{"formula": "NbRh3Zn2", "sg": "Cmmm, #65", "xc": "DFT-r2SCAN", "Nb 4d projected DOS at the Fermi level (states/eV per Nb atom)": 0.44, "Rh 4d projected DOS at the Fermi level (states/eV per Rh atom)": 0.33, "Zn 3d projected DOS at the Fermi level (states/eV per Zn atom)": 0.005}
{"formula": "La7Ru3", "sg": "Pnma, #62", "xc": "DFT-r2SCAN", "nearest-neighbour bond length d(La–Ru) [Å]": 2.53}
{"formula": "Bi11O20P", "sg": "P1, #1", "xc": "DFT-r2SCAN", "average QTAIM charge of Bi [e]": 1.96, "average QTAIM charge of P [e]": 3.83, "average QTAIM charge of O [e]": -1.27}
{"formula": "LaFeHf2N4", "sg": "Cmcm", "xc": "DFT-r2SCAN", "magnitude of ms(Fe) with SOC [μB]": 2.16}